Simulation summary

When La2SeSF2 (P4mm) is calculated with r2SCAN meta-GGA, the rms vibrational amplitude of lanthanum in the c direction at 298 K is 0.086 Å, the u_rms of La perpendicular to c at 298 K is 0.075 Å, the rms vibrational amplitude of selenium in the c direction at 298 K is 0.086 Å, the u_rms of Se perpendicular to c at 298 K is 0.080 Å, the rms vibrational amplitude of sulfur in the c direction at 298 K is 0.092 Å and the u_rms of S perpendicular to c at 298 K is 0.087 Å.
When La2TeS2 (P-3m1) (calculated at 600 K) is calculated with r²SCAN+rVV10, the κL along a is 2.2 W m⁻¹ K⁻¹, the lattice contribution to the b-axis thermal conductivity is 2.2 W m⁻¹ K⁻¹ and the lattice part of the thermal conductivity along c is 2.5 W m⁻¹ K⁻¹.